First-principles data

- the aqueous equilibrium [Pd(SO4)(H2O)3] ⇌ [Pd(SO4)(OH)(H2O)2]⁻ + H⁺, ligand, in any protonation state: sulfate: ωB97M-V/SMD//B3LYP-D4 with no outer waters and a literature proton hydration energy (remark: this method missed its lab check; the method's mean absolute error on like measurements is 4.1 log units) acid ionization constant (pK_a) at 25 °C 2.2, standard free energy of reaction (ΔG°_r, 25 °C) 12.7 kJ/mol
- the reaction Cu(P(CH3)3)(acac)* → Cu(P(CH3)3)* + acac* on Al-terminated θ-CuAl2(001) precovered with 16.4 H per nm², 1.83 nm² cell, acac: acetylacetonate: harmonic transition-state theory on r2SCAN+rVV10//rev-vdW-DF2 (remark: the same calculation in rev-vdW-DF2 missed its lab check on clean surfaces' barriers; the surface itself rearranges; a bond is so stretched that an adsorbate may be little more than its pieces; the layer rearranges into a higher form than its reference, and a lower one may exist; an adsorbed state may be short-lived; it may split as it lands; may include a further rebuilding of the surface; may be too fast, as any rise to the separated fragments isn't counted; further bonds break past the saddle) base-10 logarithm of the forward reaction rate constant in s⁻¹ at 200 °C 11.9, base-10 logarithm of the forward reaction rate constant in s⁻¹ at 300 °C 12.1, base-10 logarithm of the forward reaction rate constant in s⁻¹ at 400 °C 12.3
- I41/amd TiO2 (anatase) as a freestanding (101) slab 6 cation layers thick, 2×1 surface cell, unpassivated surfaces, 2 In_Ti and 1 V_O per 39 Å² supercell, dopants in the central layers of the slab: PBEsol on r2SCAN+rVV10 geometries (remark: not checked against measurements) solution energy (taking up bixbyite In2O3 and giving off rutile TiO2) 1.380 eV per In, magnitude of the dopant-induced change in the vacuum potential step across the slab 0.02 eV
- a-InGaO (In:Ga = 2:1), Ga atom (with a share of the trapped electrons; neighbours O at 1.91, 1.94 and 1.95 Å; nearest metal In at 2.72 Å; 3.99 Å from the defect) at an O vacancy holding one H (charge -1; as H on metal; the missing O was bonded to 2 In and 1 Ga; nearest metals Ga at 1.9 Å, In at 2.1 Å, In at 2.3 Å, In at 3.2 Å and Ga at 3.3 Å): LAK ΔSCF on r2SCAN geometries (remark: not checked against measurements; a learned potential made the glass; metals trap two of the electrons, and in HSE06 such forms are almost never as stable as charge +1; without the cell's charged background, about 0.2 eV higher per unit of positive charge) ΔE_B(Ga 2p) with respect to the pristine-film Ga average -0.38 eV
- gaseous BMe2(NSi2H6), name: (disilylamino)dimethylborane: binary-encounter-Bethe (BEB) theory on G0W0 levels//ωB97X-D3(BJ) (remark: not checked against measurements) total cross section for ionization by electron impact at 100 eV 18.1 Å², total cross section for ionization by electron impact at 200 eV 13.9 Å², total cross section for ionization by electron impact at 500 eV 7.92 Å², total cross section for ionization by electron impact at 1000 eV 4.74 Å²
- gas-phase reaction Ru(acac)2(CO)2 + C6H5OH → Ru(OC6H5)(acac)(CO)2 + Hacac, second reactant: a molecular model of a phenolic hydroxyl; surface modeled: an oxidised carbon mask, or a resist; Hacac: acetylacetone (enol), acac: acetylacetonate: ωB97X-D3(BJ) ΔS‡ (298 K, 1 bar, singlet path, vs. separated reactants) -197.2 J/(mol K), ZPVE term in the enthalpy barrier for the singlet channel with respect to infinitely separated reactants -7.4 kJ/mol
- a-InZnO (In:Zn = 1:1), O atom (bonded to 2 In and 2 Zn; 3.20 Å from the defect) at interstitial H (charge -1; as a hydroxyl; nearest metals Zn at 2.5 Å, Zn at 2.6 Å, Zn at 2.7 Å, In at 2.9 Å and Zn at 3.2 Å): r2SCAN meta-GGA (remark: not checked against measurements; a learned potential made the glass; it may ionize in a larger cell; metals trap two of the electrons, and in HSE06 such forms are almost never as stable as charge +1; without the cell's charged background, about 0.2 eV higher per unit of positive charge; with the core hole its sign may differ) initial-state ΔBE(O 1s) vs. the O mean in the defect-free film 0.36 eV, change in the atom's initial-state O 1s binding energy on introducing the defect -0.05 eV
- a-In–Ga–Zn–O with cation ratio In:Ga:Zn = 3:2:1, In atom (bonded to 6 O at 2.07 to 2.41 Å), non-defective cell, melt-quench realization 8: HSE06 on r2SCAN geometries (remark: such values missed their lab check, which had only other elements; a learned potential made the glass; the sign means little, as η is near 1) ¹¹⁵In quadrupolar coupling constant C_Q -214 MHz
- disilicon dinitride oxide (Cmc2_1), Al_Si–N_O, charge 0, spin 1, about C1 symmetry, nucleus: N with 3 Si at 1.70 to 1.74 Å, 2.73 Å from the atom with the most spin: HSE06 hybrid DFT principal component of A(¹⁴N) with the smallest absolute value 1.57 MHz, ¹⁴N HFC principal value A_ii (second largest in magnitude) 1.61 MHz, principal ¹⁴N hyperfine coupling constant of largest magnitude 7.36 MHz, part of the ¹⁴N hyperfine constant a_iso due to core-electron spin polarization -1.73 MHz
- inward N diffusion at Mo(110), most weakly bound N adatom at a coverage of 10.7 atoms/nm² (6 per cell), the rest remaining adsorbed, from its most stable surface site to its most stable subsurface site within 2.15 Å of the surface: RPBE on rescaled rev-vdW-DF2 geometries (remark: not checked against measurements; the saddle leads to a state with another adatom moved; not the effective barrier, as the route passes a lower minimum that would trap the atom) energy of the saddle point relative to the starting site, without zero-point energy 1.54 eV
- a-GaZnO (Ga:Zn = 1:5), Zn atom (bonded to 4 O; 3.84 Å from the defect) at interstitial H (charge -1; as a hydroxyl; nearest metals Zn at 2.3 Å, Zn at 2.5 Å, Zn at 2.8 Å, Zn at 3.0 Å and Zn at 3.4 Å): r2SCAN meta-GGA (remark: such values missed their lab check; a learned potential made the glass; metals trap two of the electrons, and in HSE06 such forms are almost never as stable as charge +1; includes a lasting rearrangement of the glass) ⁶⁷Zn C_Q 20.1 MHz, EFG asymmetry parameter η 0.39
- amorphous In-Ga-Zn oxide (In:Ga:Zn = 1:3:6), O atom (bonded to 1 Ga and 2 Zn at 1.87 to 1.96 Å), defect-free, quenched sample 7: HSE06 on r2SCAN geometries (remark: such values missed their lab check; a learned potential made the glass) ¹⁷O C_Q 5.05 MHz